First-principles data

| crystal | symmetry | system | method | remark | result |
|---|---|---|---|---|---|
| cubic Hf6InGaN | F-43m, no. 216 | - | DFT (PBEsol) | - | cell volume per atom 18.4 Å^3/atom |
| orthorhombic VCu5Al2 | Pmmm, no. 47 | neutral vacant vanadium site (Va_V), pure-element reservoirs, 32-atom supercell | r2SCAN+rVV10 | doubtful: it includes the strain energy of another functional's geometry | defect formation enthalpy ΔHf 1.03 eV |
| monoclinic KCu2NbSe4 | Pm, no. 6 | antimony at the selenium position (Sb_Se) (next to 1 Cu and 1 Nb), on 1 of 16 sublattice sites | r2SCAN meta-GGA | - | substitution energy E_sub 2.40 eV |
| RuPt4Cu2Al | P4/mmm | neutral Al-on-Cu antisite (next to 8 Pt and 4 Ru), 32-atom cell, from the pure elements | HSE06 hybrid DFT | doubtful: it includes the strain energy of another functional's geometry | defect formation enthalpy ΔHf -2.39 eV |